Simulation summary

Task: estimate the r²SCAN result for CuNb3B4 (space group Pmmm).
Answer: volume 11 Å³ per atom

Task: estimate the r²SCAN result for Rb4LiGaO4 (space group I222).
Answer: magnetic moment 0.0 μB per atom

Task: estimate the r2SCAN+U result for KNi2CoO6 (space group C2/m).
Answer: lattice thermal conductivity in r2SCAN+U at 300 K in the worst direction 2.14 W/(m K), ratio of the lattice thermal conductivity in r2SCAN+U at 300 K in the best direction to that in the worst 25.7, mean width of the phonons, as a share of their frequency, in r2SCAN+U at 300 K 0.7 %, share of the heat-carrying phonons' scattering that is by four-phonon collisions at 300 K by the Boltzmann equation in r2SCAN+U 9 %, lattice thermal conductivity in its best direction at 300 K by the Boltzmann equation in r2SCAN+U 55.02 W/(m K) and free path beyond which half of the heat is carried at 300 K by the Boltzmann equation in r2SCAN+U 39.4 nm

Q: What does r2SCAN+rVV10 give for GaLiH4 (space group I-4)?
A: The density is 1.68 g/cm³ and the cohesive energy is 2.46 eV/atom.

Q: What does Boltzmann equation in PET-MAD, on a structure that the potential relaxed and DFT didn't give for Rh2CaO4 (space group Fd-3m) (temperature: 300, grain: 20)?
A: The share of the lattice thermal conductivity that is tunnelling between modes at 300 K by the Boltzmann equation in a learned potential is 5 %, the share of the heat-carrying phonons' scattering that is by four-phonon collisions at 300 K by the Boltzmann equation in a learned potential is 2 %, the free path beyond which half of the heat is carried at 300 K by the Boltzmann equation in a learned potential is 63.3 nm and the mean lattice thermal conductivity in grains of 20 nm at 300 K by the Boltzmann equation in a learned potential is 6.01 W/(m K).

Q: What does r²SCAN give for K3Au3As2 (space group R-3m)?
A: The theoretical Kane energy of the transition across the least direct gap is 3.65 eV.

Task: estimate the r²SCAN result for Ti2BaO5 (space group C2).
Answer: least principal strain coefficient in a field along the polar axis -4.5 pC/N, largest coupling of a shear thickness vibration 2.3 %, largest transverse coefficient e31,f of a clamped film 0.66 C/m² and largest harvesting figure e31,f²/ε 1.7 GPa

Task: estimate the r²SCAN result for K2Bi2Ta2WO12 (space group Ama2).
Answer: magnetic moment 0.0 μB per atom